Calculated properties

N-on-O substitutional defect near the amorphous Al<sub>2</sub>O<sub>3</sub>/amorphous InGaZnO<sub>4</sub> heterointerface (0.2 Å into the amorphous InGaZnO4 from interface 1) was studied in r2SCAN (remark: one site in one model; shallow levels aren't counted; includes a wider rearrangement of the stack; its depth differs with its charge), where its lowest-formation-energy charge state with the Fermi level at the valence band edge of amorphous InGaZnO<sub>4</sub> equals 5 e.